Q: What does r²SCAN give for tetragonal BiPd₂Sc₂ in P4/mbm?
A: The mean Bader basin volume (Sc) is 11.3 Å³, the mean Bader basin volume (Pd) is 23.6 Å³ and the mean Bader basin volume (Bi) is 29.1 Å³.

Q: What does r²SCAN give for Ti3ON3 in I-43m?
A: The quadrupole coupling size (O) is 0.684 MHz, the highest NQR line (O) is 0.205 MHz, the field gradient Vzz (N) is -1.13 ×10²¹ V/m², the field gradient's asymmetry (N) is 0.03, the quadrupole coupling size (N) is 0.558 MHz and the highest NQR line (N) is 0.423 MHz.

Q: What does r²SCAN give for Ni3C in Pnma?
A: The plasma frequency is 3.17 eV, the rms Fermi velocity is 2.49 ×10⁵ m/s, the resistivity times mean free path is 13.0 ×10⁻¹⁶ Ω m², the lowest plasma frequency is 2.63 eV, the highest plasma frequency is 3.52 eV and the resistivity times mean free path along best axis is 11.1 ×10⁻¹⁶ Ω m².

Task: estimate the r²SCAN result for Fe2Rh3Pd in P4/mmm.
Answer: resistivity times mean free path along worst axis 23.6 ×10⁻¹⁶ Ω m² and spin polarisation of current 39 %

Task: estimate the r²SCAN result for tetragonal Au₆MgSb in P4/mmm.
Answer: states at Fermi level with spin-orbit coupling 0.34 per eV per atom

Task: estimate the r²SCAN result for SrPdP in P-6m2.
Answer: mean Bader basin volume (Sr) 18.6 Å³, mean Bader basin volume (Pd) 23.3 Å³ and mean Bader basin volume (P) 24.3 Å³

Task: estimate the r²SCAN result for monoclinic CuNi₂Fe₂ in C2/m.
Answer: states at the Fermi level per eV per atom of its element (Fe 3d) 0.62, states at the Fermi level per eV per atom of its element (Ni 3d) 0.51 and states at the Fermi level per eV per atom of its element (Cu 3d) 0.13

Task: estimate the r2SCAN+rVV10 result for monoclinic OsO₂F₃ in Pc.
Answer: mean Bader basin volume (Os) 9.8 Å³, mean Bader basin volume (O) 14.1 Å³ and mean Bader basin volume (F) 13.0 Å³